Calculations on an O vacancy with added 2 H near the interface of amorphous HfO2 on amorphous SiO2 (5.5 Å into the amorphous SiO2 from interface 1) with r2SCAN (remark: one site in one model; not checked against measurements) yield a reaction energy of passivation with H2 as the atomic reservoir, EF at midgap of amorphous HfO2 (negative if exothermic) of 0.20 eV.

With RPBE//r²SCAN+rVV10, we obtain for the etch step *Ru + *O → RuO(g) (the Ru is an adatom, and takes O from the terrace) on Ru(10-10) with 1.1×10¹⁴ cm⁻² O adsorbed on the terrace (0.92 nm² cell) (remark: not checked against measurements; a structure isn't fully relaxed; its electronic state is in doubt; r2SCAN+rVV10's magnetism here may be an artefact) an activation barrier of 0.82 eV and a backward barrier from the adsorbed product state of 0.86 eV.

Calculations on the band of the O-H stretch of OH bonded to Hf (one mode per cell) at the reacting site before the step O-H* + O-MoO2Cl* → (O)2MoO2* + HCl (earlier: MoO2Cl2 binds at O-H and loses Cl as HCl) on hydroxylated monoclinic HfO2(-111), with 2.3 terminal OH and 2.3 bridging OH per nm² (1.3 nm² cell) with PBEsol (remark: not checked against measurements; other bonds also changed, which the equation doesn't show) yield an IIR per cell (E ⊥ surface) of 8.8 km/mol.

Calculations on the gas-phase dissociative electron attachment e⁻ + AsCl2(NiPr2) → AsCl2⁻ + NiPr2 with ωB97M-V//ωB97X-D3(BJ) (remark: not checked against measurements; a ground state's spin is unsure) yield a thermochemical threshold Eth(0 K) of 0.78 eV.

With r2SCAN, we obtain for the Si adatom on Mo/Si-terminated C11b MoSi2(103) (ideal cut) (remark: this method missed its lab check on pure metals' adatoms; may include the magnetism of the slab's underside; this ideal face wouldn't be stable in equilibrium) a barrier height for migration along the [010] direction of 0.57 eV, an ETS − E(lowest metastable state) on the migration path along [010] of 0.31 eV and an energy barrier to migration at right angles to [010] of 1.04 eV.

With optB88-vdW on rev-vdW-DF2 geometries, we obtain for an ordered monolayer of the thiol C6H5F9S (R-SH → RS* + ½ H2, R = 1H,1H,2H,2H-perfluorohexyl) on bare (100)-oriented TiN surface (3.2 molecules per nm², 2 per cell) (remark: not checked against measurements) an energy of reaction per attached molecule starting from the unfunctionalised substrate and the gas (negative if downhill) of -1.96 eV.

With r²SCAN molecular dynamics, we obtain for the recoil ejection of AlCl from the surface of pristine Al(111) after an uptake of 3.6 Cl atoms nm⁻² (kick along the outward normal to the group fragment of 1 Al and 1 Cl as a whole, which has 2 Al-Al and 2 Al-Cl bonds to the surface and whose Al lies 1.65 Å below the highest atom, 0.83 nm² cell at 0 K, one trajectory after a recoil of 2.249 eV) a PE gain (t = 21.87 fs) of 0.42 eV, a PE gain (t = 44.15 fs) of 0.96 eV, a PE gain (t = 102.58 fs) of 1.33 eV and a PE gain (t = 231.14 fs) of 1.50 eV.

With HSE06, we obtain for a Pt atom occupying a Hf lattice site (PtHf) in ordered Hf0.5Zr0.5O2 (Pc) (polar orthorhombic phase, Hf and Zr in alternate (001) planes, charge +1, spin 1/2, about C1 symmetry, nucleus: Hf with 7 O at 2.01 to 2.43 Å, 2.43 Å from the atom with the most spin) a Voronoi spin population of the atom of -0.004 electrons and a d-orbital spin population in the atom's PAW sphere of -0.004 electrons.

With B3LYP-D4/C-PCM, we obtain for the third transition state in the aqueous cleavage of the Si-Si bond of SiF-Si at a corner of a ten-atom cage cut from silicon and capped with H, as on a (111) face (a cluster model of silicon) by F⁻ with NH4⁺ (3 further explicit waters, etchant at 1 mol/L, its parts already together, associative path; at this point: H transfer) a Si–Si distance to the leaving group of 4.239 Å and a magnitude of the imaginary frequency ν‡ of 873 cm-1.

With HSE06 ΔSCF on r²SCAN geometries, we obtain for the O atom (of those within 4 Å) whose 1s level changes most at an O vacancy (charge +2) in amorphous In-Ga-Zn oxide (In:Ga:Zn = 1:3:2) (remark: not checked against measurements; a learned potential made the glass; some sites include a lasting rearrangement of the glass) a 1-standard-deviation spread of the O 1s XPS chemical shift over 33 sites of 0.46 eV.

With HSE06 on r²SCAN geometries, we obtain for an O atom (bonded to 4 In and 1 Zn; 2.88 Å from the defect) at an O vacancy with one H 2.3 Å away (charge -1; as H on metal; the missing O was bonded to 2 In and 1 Ga; the metals nearest to the vacant site are Ga at 1.4 Å, In at 1.8 Å, In at 2.2 Å, Ga at 3.3 Å and Zn at 3.5 Å) in amorphous InGaZnO4 quenched at 3 K/ps (remark: such values missed their lab check; a learned potential made the glass; metals trap two of the electrons, and in HSE06 such forms are almost never as stable as charge +1) a ¹⁷O quadrupole coupling constant (C_Q) of 2.64 MHz.

With r²SCAN + one-dimensional multiphonon theory with HSE06 coupling, we obtain for B on C's site next to Mg on Si's site in 4H-SiC (P63mc) (on the hexagonal site of Si and the quasi-cubic site of C, net spin 2 μB at charge +1 and 1 μB at charge 0, in a metastable form at charge +1) (remark: one charge is never the lowest (negative U); such values missed their lab check badly, and real capture can be far faster) a direct non-radiative multiphonon capture cross-section for holes at 300 K, defect initially in charge state 0 of 1e-15 cm².

With PBEsol on HSE06 geometries, we obtain for Bi at the Al position in corundum (Al2O3) (charge +1, spin 1/2, about C3 symmetry, nucleus: O with 4 Al at 1.83 to 2.00 Å, 4.2 Å from the atom with the most spin, mean of 3 alike) (remark: the sign means little, as η is near 1) an eQV_zz/h at the ¹⁷O nucleus of -1.95 MHz.

With ωB97M-V/SMD//B3LYP-D4, we obtain for the aqueous cleavage of the In-As bond of In(OH)2(H2O)-AsH2 (a cluster model of InAs) by OH⁻ (4 further explicit waters, etchant at 1 mol/L, hydrolysis) (remark: this method missed its lab check; the metal has fewer neighbors than in many solids, so may react far more easily than its film; the metal may hold too few waters; ωB97M-V's barriers on metals are below measured ones) a contribution of the gas-phase electronic energy to Δ‡G at T = 25 °C of 93.1 kJ/mol, a solvation contribution to the Gibbs free energy of activation (implicit solvent, 25 °C) of 25.2 kJ/mol, a ΔZPE‡ at 25 °C of -13.2 kJ/mol, a thermal correction to ΔH‡ at 25 °C (ZPE not included) of -1.9 kJ/mol and an entropy term (-TΔS) of the free energy barrier at 25 °C of 5.9 kJ/mol.

Calculations on a Cl atom (bonded to B; accepting 2 H bonds from N; one of 3 alike) of intact adsorbed BCl3 on (10-10)-oriented β-Si3N4 with surface concentrations of 4.5 × 10¹⁴ NH2/cm² and 4.5 × 10¹⁴ NH/cm² (coverage 0.76 per nm²) with r²SCAN on r²SCAN+rVV10 geometries yield a net Bader charge of the chlorine atom in the ground state of -0.72 e, a net Bader charge of the core-ionized chlorine atom, core-hole charge included of 0.02 e, a screening electrons gained by the adsorbate with the core hole (Bader count, which overstates charge transfer) of 0.13 and a range of initial-state Cl 2p3/2 core-level shifts among like atoms (max − min) of 0.36 eV.

With ωB97M-V//ωB97X-D3(BJ), we obtain for the gas-phase dissociative ionization e⁻ + MnCp(CO)(SMe2) → Mn(CO)(SMe2) + Cp⁺ + 2 e⁻ (remark: not checked against measurements; spin-contaminated) a thermochemical threshold Eth(0 K) of 12.10 eV.

Calculations on a surface O atom (bonded to H and Si, and to S of the adsorbate; donating an H bond to O; 0.2 Å below the adsorbate-free surface's top heavy atom) beside adsorbed atomic S on α-quartz SiO2(0001) with 9.7 geminal silanols per nm² (coverage 0.70 per nm²) with r²SCAN ΔSCF on r²SCAN+rVV10 geometries (remark: its lab check passed, but had no case like this; at best metastable, as a reacted form is lower) yield an EB(O 1s) (adsorbate-free surface E_vac = 0, calibrated to one experimental line) of 539.51 eV, an O 1s BE shift from the substrate signal of 1.51 eV, an O 1s initial-state shift vs. the substrate line of 1.77 eV and a final-state component of the O 1s CLS (referenced to the substrate line) of -0.26 eV.

Calculations on a Si dangling bond with three C neighbors and an added S atom near the polar 4H-SiC/SiO2 interface (0.8 Å into the 4H-SiC from interface 1, the Si face, (0001), of 4H-SiC against SiO2) with HSE06 (remark: one site in one model; the passivant also bonds to other atoms; its depth differs with its charge) yield an integrated spin density in charge state +1 of 0.00 μB, a minimum bond length at the S atom (S–O bond), charge state +1 of 1.779 Å and an IAO charge of the S atom, charge state +1 of 0.16 e.

Calculations on the band of the Ga-N stretch of NH2 bonded to Ga (mixed with the antisymmetric Ga-N stretch of NH bonded to three Ga; 6 modes per cell) on GaN(10-10), with one NH2 on each top Ga and one H on each top N (1.0 nm² cell) with PBEsol yield a harmonic vibrational frequency (intensity-weighted average) of 596 cm-1.

Calculations on the product complex of the gas-phase ligand exchange TiBr4 + Ga(CH3)3 → Ti(CH3)Br3 + Ga(CH3)2Br (singlet) with ωB97X-D3(BJ) yield an entropy relative to the separated reactants at 298 K and 1 bar of -151.7 J/(mol K), an internuclear distance R(Br–Ga) of the additional bond between the two reactant fragments of 2.51 Å, a Br–Ga Mayer BO (additional inter-reactant bond) of 0.48 and a sum of Hirshfeld charges on the atoms of the first reactant of -0.09 e.

With r²SCAN+rVV10//rev-vdW-DF2, we obtain for atomic N adsorbed on Si-terminated NbSi2(10-12) precovered with 3.9 Cl per nm² (1.53 nm² cell) (remark: the same calculation in rev-vdW-DF2 missed its lab check on clean surfaces; the surface itself rearranges) a ΔΔE_ads vs. clean surface (positive = weaker binding) of -0.22 eV.

Calculations on a V_O–NH complex near the a-HfO2/monolayer WS2 interface (1.1 Å into the amorphous HfO2 from interface 1) with HISS (remark: one site in one model; a metastable level in HSE06; the passivant doesn't stay bonded at the defect; the same calculation in HSE06 missed its lab check) yield a thermodynamic charge transition level ε(+2/+1) relative to the valence band maximum of monolayer WS2 of 1.40 eV.

With ωB97M-V/SMD//B3LYP-D4, we obtain for the aqueous cleavage of the Si-N bond of Si(OSiH3)2(NH2)-NHSiH3 (a cluster model of silicon oxynitride) by OH⁻ with N(CH3)4⁺ (3 further explicit waters, etchant at 1 mol/L, its parts already together, associative path) (remark: this method missed its lab check; probably overstates the barrier, as another protonated group would leave first; ωB97M-V's Si-N barriers are far below those from measured etch rates) a largest free energy barrier at 25 °C measured from the reactants or any preceding on- or off-pathway minimum of 48.7 kJ/mol and a per-bond log10 TST rate (rate in s⁻¹) for 1 M preassociated etchant at T = 25 °C of 4.3.

With r²SCAN ΔSCF on r²SCAN+rVV10 geometries, we obtain for an O atom (in O2; bonded to O, and to Ga of the surface; accepting an H bond from O; one of 2 alike) of reacted H2O2 (split into O2 (on Ga) and 2 × H (on O)) on pristine (010) facet of β-phase Ga2O3 (coverage 0.73 per nm²) (remark: not checked against measurements; the surface is metastable, as it has a lower form; other products may be lower; less sure, as electrons probably drifted into a level that the hole pulls down) an O 1s CLS vs. gaseous H2O2 (O site bonded to H and O) of -3.30 eV and a ΔE_final O 1s vs. O bonded to H and O in H2O2 vapour of -3.05 eV.

Calculations on a Pt atom occupying a Ti lattice site (PtTi) in tetragonal O3SrTi (I4/mcm) (charge -1, spin 1/2, about C1 symmetry, nucleus: O with 1 Ti at 1.81 Å, 1 Pt at 2.17 Å and 3 Sr at 2.53 to 2.91 Å, 2.17 Å from the atom with the most spin) with DD-PBE0 on HSE06 geometries (remark: some of the distortion may be the host's own) yield a ¹⁷O A_iso of -129 MHz, an A_dip(¹⁷O) (A∥ = A_iso + 2A_dip) of -16.6 MHz, an eQV_zz/h at the ¹⁷O nucleus of -3.29 MHz and a Voronoi spin population of the atom of 0.112 electrons.

Calculations on the O atom (of those within 4 Å) whose 1s level changes most at an O vacancy holding one H (charge +1) in non-crystalline Ga-Zn oxide of metal composition Ga:Zn = 2:1 with HSE06 on r²SCAN geometries (remark: such values missed their lab check; a learned potential made the glass; some sites include a lasting rearrangement of the glass) yield a mean absolute ¹⁷O NQCC (C_Q) of 25 oxygen sites of 5.14 MHz, a minimum magnitude of the ¹⁷O quadrupolar coupling constant C_Q over 25 sites of 2.53 MHz, an unsigned ¹⁷O QCC (C_Q), max. over 25 sites of 6.65 MHz, a variability (1 SD) in the magnitude of the ¹⁷O QCC (C_Q) across 25 sites of 1.16 MHz, a mean abs(C_Q) of ¹⁷O bonded to 2 Ga and 1 Zn (7 sites) of 5.60 MHz and a mean abs(C_Q) of ¹⁷O bonded to 2 Ga and 2 Zn (3 sites) of 2.87 MHz.

Calculations on gaseous C6F6 (name: hexafluorobenzene) with binary-encounter-Bethe (BEB) theory on G0W0 levels//ωB97X-D3(BJ) (remark: not checked against measurements) yield a Maxwellian electron-impact ionization rate coefficient at Te = 2 eV of 1.8e-16 m³/s, a Maxwellian electron-impact ionization rate coefficient at Te = 3 eV of 1.6e-15 m³/s, a Maxwellian electron-impact ionization rate coefficient at Te = 5 eV of 1.2e-14 m³/s and a Maxwellian electron-impact ionization rate coefficient at Te = 10 eV of 7.7e-14 m³/s.

With r2SCAN, we obtain for GeTe (R3m) (polar rhombohedral structure, in tension along [2-1-10], other stresses relaxed) a frequency of the softest non-translational phonon mode in a small supercell under 2.5% tensile strain (negative values denote imaginary modes) of 1.54 THz.

With HSE06 on r²SCAN geometries, we obtain for an O atom (bonded to 2 In and 2 Zn at 1.88 to 2.24 Å) in non-crystalline In-Zn oxide of metal composition In:Zn = 2:1 (defect-free, quenched sample 7) (remark: such values missed their lab check; a learned potential made the glass) a ¹⁷O quadrupole coupling constant (C_Q) of -1.30 MHz.

Calculations on a Si atom (bonded to 3 Si at 2.40 to 2.46 Å; 0.0 Å from the defect's centre; 0.2 Å into the Si from the Si/SiO2 interface at the channel's upper face) at a Si dangling bond (backed by three Si) (charge -1; 0.2 Å into the Si from the Si/SiO2 interface at the channel's upper face) in a stack of Al2O3/SiO2/Si(001) with HSE06 ΔSCF (remark: atoms' shifts narrowly missed their lab check; one small model of the interface; the frozen core made Si's shifts 12% too large in test molecules) yield a Si 2p BE shift (zero at the mean line inside defect-free Si) of -1.24 eV.

With ωB97M-V/SMD//B3LYP-D4, we obtain for Si nitride Si-N bond cleavage by H2PO4⁻ (Si(NHSiH3)2(NH2)-NH2 cluster, aqueous phase) (3 further explicit waters, etchant at 1 mol/L, associative path) (remark: this method missed its lab check; ωB97M-V's Si-N barriers are far below those from measured etch rates) a contribution of the gas-phase electronic energy to Δ‡G at T = 25 °C of 4.2 kJ/mol, a solvation contribution to the Gibbs free energy of activation (implicit solvent, 25 °C) of -38.0 kJ/mol, a ΔZPE‡ at 25 °C of 13.6 kJ/mol, a thermal correction to ΔH‡ at 25 °C (ZPE not included) of 0.6 kJ/mol and an entropy term (-TΔS) of the free energy barrier at 25 °C of 53.0 kJ/mol.

With HSE06, we obtain for substitutional indium (In_Hf) near the interface in an amorphous HfO2-on-In2O3 stack, both layers amorphous (1.3 Å into the amorphous HfO2 from interface 1, at a site bonded to 6 O) (remark: one site in one model) an integrated spin density in charge state +1 of 0.00 μB, a minimum bond length at the In atom (In–O bond), charge state +1 of 2.084 Å and an IAO charge of the In atom, charge state +1 of 1.18 e.